{"compound": "NiAl (nickel monoaluminide)", "space_group": "Pm-3m", "system": "under a constant hydrostatic tension of 2 GPa, in tension along [100], other stresses relaxed, stress and strain counted from the hydrostatic state", "method": "r2SCAN", "remark": "past the first instability in r2SCAN", "interatomic distance for the most elongated Ni–Ni neighbor pair under 40% tensile strain [Å]": 4.020, "interatomic distance for the most elongated Ni–Ni neighbor pair under 42.5% tensile strain [Å]": 4.092, "interatomic distance for the most elongated Ni–Ni neighbor pair under 45% tensile strain [Å]": 4.163, "interatomic distance for the most elongated Ni–Ni neighbor pair under 47.5% tensile strain [Å]": 4.235, "interatomic distance for the most elongated Ni–Ni neighbor pair under 50% tensile strain [Å]": 4.307, "interatomic distance for the most elongated Ni–Ni neighbor pair under 52.5% tensile strain [Å]": 4.379}